DFT results

Calculations on N on O's site next to Ti on Zr's site in monoclinic ZrO2 (P21/c) (charge 0, spin 1/2, on the O site with 3 Zr at a mean 2.09 Å, about C1 symmetry, nucleus: O with 3 Zr at 2.05 to 2.16 Å, 2.83 Å from the atom with the most spin) with PBEsol on HSE06 geometries (remark: this charge is never the stable one) yield an isotropic hyperfine interaction with the oxygen-17 nucleus of -3.93 MHz, an electron–nuclear dipolar coupling constant T for ¹⁷O (A∥ = A_iso + 2T) of -5.13 MHz, an electric quadrupole interaction constant eQV_zz/h of O-17 of -0.49 MHz and a Voronoi spin population of the atom of 0.033 electrons.
Calculations on La on Hf's site in HfO2 (Pca21) (charge +2, spin 3/2, about C1 symmetry, nucleus: O with 2 Hf at 2.09 to 2.10 Å, 1 O at 2.26 Å and 1 La at 2.44 Å, 4.39 Å from the atom with the most spin) with PBEsol on HSE06 geometries (remark: a lower, rearranged state exists; the ground state is unsure; the defect's images may have set the spin's place; the electron may be partly the host's own) yield an isotropic hyperfine interaction with the oxygen-17 nucleus of -11.6 MHz, an electron–nuclear dipolar coupling constant T for ¹⁷O (A∥ = A_iso + 2T) of -19.5 MHz, an electric quadrupole interaction constant eQV_zz/h of O-17 of -5.77 MHz and a Voronoi spin population of the atom of 0.386 electrons.
Calculations on a nearest-neighbor Mg_Al–C_Al pair in α-aluminium oxide (charge +2, spin 1, about C1 symmetry, nucleus: O with 3 Al at 1.86 to 2.06 Å, 2.75 Å from the atom with the most spin) with PBEsol on HSE06 geometries yield an isotropic hyperfine interaction with the oxygen-17 nucleus of -12.1 MHz, an electron–nuclear dipolar coupling constant T for ¹⁷O (A∥ = A_iso + 2T) of -42.9 MHz, an electric quadrupole interaction constant eQV_zz/h of O-17 of -7.87 MHz and a Voronoi spin population of the atom of 0.559 electrons.